Benchmark for cubic MgO2

Density. Calculations give 3.18 g/cm³ with DFT-PBE, 3.431 g/cm³ with DFT (LDA), 3.34 g/cm³ with r2SCAN+rVV10, 3.31 g/cm³ with PBE0, 3.39 g/cm³ with HSEsol, 3.31 g/cm³ with r2SCAN+U, 3.34 g/cm³ with r2SCANh, 3.312 g/cm³ with DFT-HSE06 and 3.31 g/cm³ with DFT-r2SCAN. In the lab it is 3.3 g/cm³.

Formation energy. Calculations give -1.87 eV/atom with r2SCANh, -2.048 eV/atom with DFT (LDA), -1.815 eV/atom with DFT-PBEsol, -1.93 eV/atom with MACE-MPA-0+D3(BJ) (machine-learned potential), -1.969 eV/atom with r2SCAN+U, -1.666 eV/atom with SevenNet-0 (machine-learned potential), -1.604 eV/atom with rMS-RPBEl, -1.839 eV/atom with MACE-MPA-0 (machine-learned potential), -1.726 eV/atom with DFT-HSE06, -1.738 eV/atom with PBE0, -1.866 eV/atom with TM, -1.679 eV/atom with DFT-PBE, -1.908 eV/atom with r2SCAN+D3(BJ)-ATM and -1.87 eV/atom with DFT-r2SCAN. Experiment gives -148.9 kcal/mol, or -2.152 eV/atom (formation enthalpy, 298 K) and -622 kJ/mol, or -2.15 eV/atom (formation enthalpy, 298 K).

Cohesive energy. Calculations give 4.28 eV/atom with AFQMC on cohesion (with the RPA's size correction), 4.33 eV/atom with DFT-r2SCAN, 4.44 eV/atom with r2SCAN+rVV10 and 4.2 eV/atom with diffusion Monte Carlo on cohesion (with LDA's fixed nodes). In the lab it is 303.6 kcal/mol, or 4.388 eV per atom (single crystal, atomization enthalpy at 298.15 K).